Computed values

* wurtzite aluminum nitride [#186], Cr-for-Al substitution, net spin 2 μB at charge +1 and 3 μB at charge 0: DFT-r2SCAN (remark: from an extrapolated curve; such barriers missed their lab check, and real ones can be far lower) classical electron-capture energy barrier from the crossing of the configuration-coordinate curves, initial charge +1 1.11 eV
* bixbyite yttrium(III) oxide, Si-for-Y substitution complexed with a missing O atom, charge +2, spin 1/2, on the Y site with 6 O at a mean 2.28 Å, about C1 symmetry, nucleus: Y with 5 O at 2.19 to 2.41 Å, 4.08 Å from the atom with the most spin: PBEsol on HSE06 geometries (remark: hardly checked against measurements for such a metal; the orbital term is left out, and may be large; the isotropic part lacks core polarization) isotropic hyperfine constant a of yttrium-89 -81.0 MHz, Y-89 axial HFCC b (A∥ = a_iso + 2b) -4.71 MHz
* amorphous mixed oxide of indium, gallium and zinc in the atomic proportions 5:1:6, O atom (bonded to 3 In; to 2 In and 1 Zn without the defect; 3.91 Å from the defect) at interstitial H (charge +1; as a hydroxyl; nearest metals Zn at 2.4 Å, Zn at 2.4 Å, In at 2.6 Å, Ga at 2.7 Å and In at 2.9 Å): HSE06 on r2SCAN geometries (remark: such values missed their lab check; a learned potential made the glass; the sign means little, as η is near 1) ¹⁷O quadrupole coupling C_Q (eQV_zz/h) 2.70 MHz
* the reaction Rh(CH2CHCH2)3(g) + Al(CH3)3(g) → RhAl(s) + 5/2 CH3CHCH2(g) + 9/4 C2H4(g): optB88-vdW//rev-vdW-DF2 (remark: this method missed its lab check, putting depositions too far uphill) ΔE_rxn (electronic) -2.12 eV, Gibbs free energy change at 200 °C for gaseous reactants and products each at 1 bar -4.08 eV, Gibbs free energy change at 300 °C for gaseous reactants and products each at 1 bar -4.48 eV, Gibbs free energy change at 400 °C for gaseous reactants and products each at 1 bar -4.86 eV
* a free-standing (01-11) film of 6 cation layers cut from hexagonal (P-3m1) La2O3, indexed on a 3.9 × 3.9 × 6.1 Å cell, 2×1 cell, with 3 × (O replaced by 2 F) on each face per 55 Å² cell: r2SCAN+rVV10 (remark: not checked against measurements) deviation of the cation interplanar spacing d_1,2 from its bulk value (planes indexed from the surface, averaged over the two film surfaces) 2.8 %, deviation of the cation interplanar spacing d_2,3 from its bulk value (planes indexed from the surface, averaged over the two film surfaces) 1.8 %, deviation of the cation interplanar spacing d_3,4 from its bulk value (planes indexed from the surface, averaged over the two film surfaces) -0.3 %
* reaction Ti(CH3CH(CH3)O)2* → Ti(CH3CH(CH3)O)* + CH3CH(CH3)O* on Si/Ti-terminated C54-TiSi2(131) (axes a < b < c): optB88-vdW//rev-vdW-DF2 (remark: the same calculation in rev-vdW-DF2 missed its lab check) intrinsic activation energy of the surface step, from the adsorbed reactant 1.58 eV
* hydroxylated monoclinic HfO2(001), with 7.6 bridging OH per nm², Hf atom (bonded to 4 N, and to 2 O of the surface) of intact adsorbed Hf(NMe2)4, coverage 0.95 per nm²: r2SCAN ΔSCF on r2SCAN+rVV10 geometries (remark: its lab check passed, but had no case like this; at best metastable, as a reacted form is lower; less sure for a transition metal in a compound) Hf 4f7/2 core-level shift with respect to the substrate line -0.56 eV, initial-state Hf 4f7/2 chemical shift referenced to the substrate signal -0.54 eV, core-hole screening contribution to the Hf 4f7/2 BE shift relative to the substrate signal -0.02 eV
* indium gallium oxide (amorphous, 1 In per 1 Ga), O atom (bonded to 1 In and 2 Ga; 3.11 Å from the defect) at an O vacancy (charge +2; the missing O was bonded to 1 In and 2 Ga; nearest metals Ga at 2.2 Å, Ga at 2.3 Å, In at 2.5 Å, Ga at 2.8 Å and Ga at 3.6 Å): LAK on r2SCAN geometries (remark: such values missed their lab check; a learned potential made the glass) ¹⁷O quadrupole coupling C_Q (eQV_zz/h) 3.73 MHz
* 4H-silicon carbide, As-for-Si substitution complexed with a Cl-for-C substitution, on the hexagonal site of Si and the quasi-cubic site of C, net spin 0 μB at charge +2 and 1 μB at charge +1, in a metastable form at charge +1: HISS (remark: such values missed their lab check) PL band width W(0 K) for electron capture by the +2 state 0.27 eV, luminescence band width at 0 K for capture of a hole by the defect with charge +1 0.49 eV
* rutile stannic oxide [#136], Al-for-Sn substitution complexed with a F-for-O substitution, charge +1, spin 1/2, about Cs symmetry, nucleus: Sn with 6 O at 2.06 to 2.07 Å, 4.62 Å from the atom with the most spin: PBEsol on HSE06 geometries spin-up minus spin-down electron count in the atom's Voronoi cell -0.001 electrons
* bare TiO2 anatase (101) surface, surface Ti atom (bonded to 5 O; 4.5 Å below the adsorbate-free surface's top heavy atom) beside reacted XeF2 (split into Xe (with no bond to the surface) and 2 × F (on Ti)), coverage 0.86 per nm²: PBEsol ΔSCF on r2SCAN+rVV10 geometries (remark: its lab check passed, but had no case like this; other products may be lower; less sure for a transition metal in a compound) Ti 2p3/2 core-level shift with respect to the substrate line -0.18 eV
* α-quartz SiO2 [P3221], Ge on Si's site next to interstitial Cu, charge +2, spin 1/2, about C1 symmetry, nucleus: Cu with 4 O at 1.88 to 2.24 Å, part of the defect and with the most spin: DFT-HSE06 (remark: transition-metal guests' couplings missed their lab check; much of the isotropic part may be the PAW potential's error; the orbital term is left out, and may be large) copper-63 hyperfine interaction along the principal axis of weakest coupling -30.0 MHz, ⁶³Cu principal hyperfine coupling constant (intermediate in magnitude) -368 MHz, largest-magnitude principal value of the ⁶³Cu hyperfine tensor 669 MHz, core-shell contribution to the ⁶³Cu isotropic HFCC -235 MHz
* a 4-atom Bi cluster on Mo(110), with half a layer of O in threefold hollows (2×1), unreacted with the surface: r2SCAN+rVV10 (remark: this method missed its lab check; a larger cell may hold a lower, longer shape; the flat form isn't level) energy of the non-flat (heaped or upright) geometry referenced to the flat-lying geometry 0.93 eV
* Ru(0001), with a quarter layer of O in hcp hollows (2×2), band of the bend of CH bonded to two C and Ru (mixed with the C-C stretch of CH bonded to two C and Ru; the 3rd highest in wavenumber of 5 such; 6 modes per cell) at the reacting site after the step RuCp2 → C10H9Ru* + H* (RuCp2 dissociates at a C-H bond of a ring), 1.0 nm² cell: DFT-PBEsol (remark: not checked against measurements; the product may have lower forms) out-of-plane IR intensity per cell 2.5 km/mol
* polar o-ZrO2 with 6.25% of the cations replaced by Nd and 1.56% of the O sites left vacant as compensation, (111) film at -2% biaxial strain, one quasi-random Zr30Nd2O63 cell: DFT (LDA) (remark: not checked against measurements; functionals disagree widely) mean strain-clamped static permittivity, electronic plus ionic 42.3, out-of-plane static dielectric constant at fixed strain 42.2, static dielectric constant along the long a axis at fixed strain 21.9, static relative permittivity ε_r along the b axis at constant strain 29.4, static relative permittivity ε_r along the polar c-axis at constant strain 75.5
* reaction HfCp2(NH)* → HfCp2N* + H* on Hf/N-terminated HfN(100): optB88-vdW//rev-vdW-DF2 (remark: the same calculation in rev-vdW-DF2 missed its lab check; an adsorbate's ring lies on the surface, and has nearly left its metal) intrinsic activation energy of the surface step, from the adsorbed reactant 1.85 eV